crystal  symmetry  theory  remark  theoretical band gap [eV]
monoclinic SrPb₂Cd₂S₃F₄  No. 5  G0W0 with spin-orbit coupling  -  3.3
trigonal CrHg₈P₁₅ (chromium mercury phosphide)  No. 156  r2SCAN meta-GGA  -  0.2
rhombohedral RbLi₃Sc₂Sb₂Te₂  No. 160  HSE06 hybrid DFT  -  1.0
orthorhombic Pb₂Ti₃O₈ (lead titanium oxide)  No. 55  HSE06 hybrid DFT  -  4.0
triclinic Li₂Sr₄MgZn₃Ga₂N₈  No. 1  HSE06 hybrid DFT  -  2.5
CsAgHfS3  Cmcm  HSE06 hybrid DFT  -  1.9
rhombohedral NaCa₃IrO₆ (sodium calcium iridium oxide)  No. 167  HSE06 hybrid DFT  -  1.4
orthorhombic VWMn₂Si₈ (vanadium tungsten manganese silicide)  No. 47  r2SCAN meta-GGA  -  0.0
orthorhombic Li₂Cr₂O₇ (lithium chromium oxide)  No. 43  HSE06 hybrid DFT  -  3.6
tetragonal MgCdBe₂Te₄ (magnesium cadmium beryllium telluride)  No. 121  r2SCAN meta-GGA  -  2.5
monoclinic AcVO₄ (actinium vanadium oxide)  No. 14  HSE06 hybrid DFT  -  5.3
TmAgSe2  Pnma  HSE06 hybrid DFT  4f levels left out  2.7